First-principles data

an O vacancy near the interface of SiO2 on relaxed Si0.25Ge0.75(001), 1.6 Å into the amorphous SiO2 from interface 2, at a site bonded to 2 Si by HSE06 (remark: one site in one model; one charge is only metastable; this method missed its lab check) → E(+2/+1) − E_V, with E_V of Si0.25Ge0.75 -0.11 eV, (+2/+1) charge transition level below the CBM of Si0.25Ge0.75 0.95 eV, (+2/+1) charge transition level above the a-SiO2 VBM 4.27 eV, E_C − E_t (+2/+1, a-SiO2) 3.20 eV, E(+2/0) − E_V, with E_V of Si0.25Ge0.75 -1.28 eV, (+2/0) charge transition level below the CBM of Si0.25Ge0.75 2.11 eV
elementary step Nb(CH3)3Cl2* → Nb(CH2)(CH3)2Cl2* + H* on the Si-terminated (10-12) surface of NbSi2 at a preadsorbed Si coverage of 13.7 nm⁻², slab cell with a surface area of 1.53 nm² by harmonic transition-state theory on optB88-vdW//rev-vdW-DF2 (remark: the same calculation in rev-vdW-DF2 missed its lab check on clean surfaces' barriers; the layer has a lower arrangement that the search missed; may be too fast, as any rise to the separated fragments isn't counted) → log10 of the reactive sticking probability at 300 °C -6.1
nickel disilicide in Fm-3m, no. 225, Ca on the Ni site by optB86b-vdW on r²SCAN geometries (remark: not checked against measurements) → Ca impurity formation energy, referenced to bulk Ca and bulk Ni 5.02 eV
SnO2 in the amorphous state, one N2 molecule, lowest-energy site in one cell, centered 2.13 Å from the nearest atom of the pristine glass, shortest contact N–Sn 2.26 Å by r²SCAN+rVV10 (remark: not checked against measurements; a learned potential made the glass; for the intact gas, which may also react with the glass) → incorporation energy relative to the isolated gas species (negative if bound) 1.96 eV, change in zero-point energy on dissolution 0.09 eV